* K₂Zn₂ZrS₅ [Cmcm, #63], elements: K and Zn: r2SCAN energy of the cheapest swap of K and Zn 2.47 eV